Simulation summary

formula, space group, system, theory, result
tetragonal Cd4Mg5P20PdSi10, I-4, -, HSE06, theoretical energy band gap 0.69 eV
In2Se5, Cc, -, r²SCAN+rVV10, formation energy -0.46 eV per atom
monoclinic B3OsRu2Zr3(301) surface, P2/m, -, r²SCAN, E_vac − EF 3.89 eV
rhombohedral InSb2Te4, R-3m, -, r²SCAN+rVV10, interlayer sliding barrier 2.42 meV/Å²; barrier height for layer gliding (at the higher-barrier gap where there are two) 2.42 meV/Å²
monoclinic Al2CoGaO6(011) surface, P2/c, no spin, r²SCAN, surface energy 1.76 J/m²
cubic AlC8Ta7, Fm-3m, -, r²SCAN, mass density 13.20 g/cm3; decomposition energy (negative if stable) 47 meV atom⁻¹; E_coh per atom 8.06 eV per atom; total DOS at the Fermi energy 0.26 per eV per atom
monoclinic AlCa2LiMg2N4, C2/m, -, r²SCAN, formation energy -1.07 eV per atom
orthorhombic BaCu2Te2, Pnma, -, HSE06+D3, theoretical energy band gap 1.15 eV
monoclinic CuNi35Pd6Ta14, Pm, -, r²SCAN, mass density 12.50 g/cm3; decomposition energy (negative if stable) 38 meV atom⁻¹; E_coh per atom 5.72 eV per atom; total DOS at the Fermi energy 0.35 per eV per atom
tetragonal CrO4Zn, I-4, -, HSE06, theoretical direct band gap 3.86 eV
hexagonal Ba2Br2PRb, P63/mmc, -, r²SCAN, shear modulus 13 GPa; modulus of elasticity 33 GPa
tetragonal O5PbTh2, P4/nmm, -, HSE06, formation energy -3.27 eV per atom